compound  symmetry  system  functional  remark  result
Mg3CdTe4  P-43m, No. 215  gold-for-cadmium substitution, an ordered alloy  r2SCAN+rVV10 with HSE06 band edges + a polaron self-interaction correction  spin-orbit coupling matters here, and is left out; less sure for a partly filled d or f shell; may be too deep; the host's gap may be too narrow; this method missed its lab check  transition level ε(0/-1) measured from the VBM 1.12 eV; transition level ε(0/-1) measured down from the CBM 1.64 eV
Co on W's site beside O on Se's site in free-standing monolayer 2H-WSe2  -  -  rev-vdW-DF2  such values missed their lab check  transition level ε(+1/0) measured from the VBM 0.19 eV; transition level ε(+1/0) measured down from the CBM 1.41 eV; ε(+1/0) vs. vacuum -5.12 eV; transition level ε(0/-1) measured from the VBM 1.18 eV; transition level ε(0/-1) measured down from the CBM 0.42 eV; ε(0/-1) vs. vacuum -4.14 eV
3C-SiC  -  vanadium-for-silicon substitution, in its lowest form at each charge  DD-r2SCAN  not checked against measurements  transition level ε(0/-1) measured from the VBM 2.18 eV; dε(0/-1)/dP, referenced to the VBM 16 meV/GPa; linear pressure coefficient of E_CBM − ε(0/-1) -18 meV/GPa
zircon-type HfSiO4  -  vanadium-for-hafnium substitution, net spin 0 μB at charge +1 and 1 μB at charge 0  HSE06  -  transition level ε(+1/0) measured from the VBM 1.14 eV; transition level ε(+1/0) measured down from the CBM 6.10 eV
rhombohedral BaTiO3  R3m  interstitial Ru  r2SCAN with HSE06 band edges  a lower state may be missing; less sure for a partly filled d or f shell; the host's gap is unsure  transition level ε(+4/+3) measured from the VBM 1.27 eV; transition level ε(+4/+3) measured down from the CBM 2.69 eV; transition level ε(+1/0) measured from the VBM 3.11 eV; transition level ε(+1/0) measured down from the CBM 0.85 eV
HfZrO4  Cmmm, No. 65  strontium-for-hafnium substitution  DD-RSH-CAM  -  transition level ε(+1/-1) measured from the VBM 1.36 eV; transition level ε(+1/-1) measured down from the CBM 5.16 eV; transition level ε(-1/-2) measured from the VBM 1.63 eV; transition level ε(-1/-2) measured down from the CBM 4.89 eV
MgZnO2  Pmc21, No. 26  rhodium-for-zinc substitution, an ordered alloy  r2SCAN with HSE06 band edges  less sure for a partly filled d or f shell; the host's gap may be too narrow  transition level ε(+1/0) measured from the VBM 2.14 eV; transition level ε(+1/0) measured down from the CBM 1.73 eV
excess Co atom in non-crystalline GeSe  -  mean over cells' lowest sites  DD-PBE0 on r2SCAN geometries  not checked against measurements; a learned potential made the glass; charge or spin leaves the guest in some cells  transition level ε(+2/+1) measured from the VBM 0.44 eV
β-Ga2O3  -  calcium-hafnium pair (Ca_Ga–Hf_Ga), in its lowest form at each charge  HSEsol  not checked against measurements  transition level ε(+1/0) measured from the VBM 0.47 eV; dε(+1/0)/dP, referenced to the VBM 12 meV/GPa; linear pressure coefficient of E_CBM − ε(+1/0) 33 meV/GPa
GaAl7N8  Cm, No. 8  platinum interstitial, an ordered alloy  G0W0@r2SCAN + r2SCAN relaxation energies  a lower state may be missing; spin-orbit coupling matters here, and is left out; less sure for a partly filled d or f shell; the host's gap may be too narrow; not converged with the cell's size; not checked against measurements  transition level ε(-1/-2) measured from the VBM 5.02 eV
InAl3As4  P-43m, No. 215  carbon-for-arsenic substitution, an ordered alloy  DD-RSH-CAM + a hydrogenic model with r2SCAN's band mass  this method missed its lab check  transition level ε(0/-1) measured from the VBM 0.09 eV; transition level ε(0/-1) measured down from the CBM 2.17 eV
InAl3P4  P-43m, No. 215  tantalum-for-indium substitution, an ordered alloy  G0W0@r2SCAN + r2SCAN relaxation energies  spin-orbit coupling matters here, and is left out; less sure for a partly filled d or f shell; the host's gap may be too narrow; not converged with the cell's size; not checked against measurements  transition level ε(+2/+1) measured from the VBM 0.90 eV
interstitial Ta atom in amorphous hydrogenated silicon carbonitride, a-SiCN:H, containing 39 at.% H  -  mean over cells' lowest sites  r2SCAN+rVV10 on r2SCAN geometries  not checked against measurements; the glass is a bond-switching model  transition level ε(+2/+1) measured from the VBM 0.11 eV; transition level ε(+1/0) measured from the VBM 1.96 eV
MgZn3Se4  P-43m, No. 215  arsenic-for-selenium substitution, an ordered alloy  r2SCAN with HSE06 band edges  a charge may not be stable; the host's gap may be too narrow; this method missed its lab check  transition level ε(+2/+1) measured from the VBM 0.08 eV; transition level ε(+2/+1) measured down from the CBM 2.56 eV; transition level ε(+1/0) measured from the VBM 0.23 eV; transition level ε(+1/0) measured down from the CBM 2.41 eV
silicon ad-atom on a free-standing InSe sheet one layer thick  -  -  rev-vdW-DF2  such values missed their lab check  transition level ε(+2/+1) measured from the VBM 0.22 eV; transition level ε(+2/+1) measured down from the CBM 1.25 eV; ε(+2/+1) vs. vacuum -5.94 eV
tetragonal SrTiO3  -  mercury-for-titanium substitution, net spin 0 μB at charge +2 and 1 μB at charge +1  HSE06  one charge is never the lowest (negative U); depends on the cell's size; may include a distortion of the host itself  transition level ε(+2/+1) measured from the VBM 1.12 eV; transition level ε(+2/+1) measured down from the CBM 2.23 eV
MgZnSe2  P-4m2, No. 115  antimony-for-magnesium substitution, an ordered alloy  G0W0@r2SCAN + r2SCAN+rVV10 relaxation energies  a charge may not be stable; an unsure finite-size correction; the host's gap may be too narrow; not converged with the cell's size; not checked against measurements  transition level ε(+3/+2) measured from the VBM 0.34 eV
Zn4SeS3  P-43m, No. 215  germanium-for-zinc substitution, an ordered alloy  HSE06  the host's gap may be too narrow  transition level ε(+2/0) measured from the VBM 1.46 eV; transition level ε(+2/0) measured down from the CBM 1.57 eV
Zn2SnO4  P4122  Na on Zn's site, on the 4a site with 6 O neighbours at a mean 2.12 Å  r2SCAN with HSE06 band edges + a polaron self-interaction correction  may be too deep; the host's gap may be too narrow; this method missed its lab check  transition level ε(0/-1) measured from the VBM 0.86 eV; transition level ε(0/-1) measured down from the CBM 2.41 eV
quartz (SiO2)  P3221, No. 154  zirconium-oxygen pair (Zr_Si–O_i), net spin 1 μB at charge -1 and 0 μB at charge -2, in a metastable form at charge -1  HSE06  -  transition level ε(-1/-2) measured from the VBM 4.11 eV; transition level ε(-1/-2) measured down from the CBM 3.71 eV
YAG (Y3Al5O12)  Ia-3d  interstitial Ar  r2SCAN with HSE06 band edges  the carriers may be the host's own; a lower state may be missing; the guest may have taken a host atom's site; the host's gap may be too narrow; the carriers probably lie mostly on the host's atoms  transition level ε(+2/0) measured from the VBM 2.69 eV; transition level ε(+2/0) measured down from the CBM 3.57 eV
α-As2Se3  -  bismuth-for-selenium substitution, on the 4e site with 2 As neighbours at a mean 2.45 Å  r2SCAN+rVV10 with HSE06 band edges  spin-orbit coupling matters here, and is left out; a charge may not be stable; this method missed its lab check  transition level ε(+3/+2) measured from the VBM 0.05 eV; transition level ε(+3/+2) measured down from the CBM 1.95 eV; transition level ε(+2/+1) measured from the VBM 0.07 eV; transition level ε(+2/+1) measured down from the CBM 1.93 eV
zircon (ZrSiO4)  -  silver-for-silicon substitution  HSE06  not converged with the cell's size; less sure for a partly filled d or f shell; a charge may not be stable; the carriers may be the host's own; the host's gap may be too narrow  transition level ε(+3/+2) measured from the VBM 0.18 eV; transition level ε(+3/+2) measured down from the CBM 6.27 eV
cubic CaF2  -  lanthanum-fluorine pair (La_Ca–F_i), in its lowest form at each charge  HSE06  not checked against measurements  transition level ε(+1/0) measured from the VBM 1.24 eV; dε(+1/0)/dP, referenced to the VBM -16 meV/GPa; linear pressure coefficient of E_CBM − ε(+1/0) 92 meV/GPa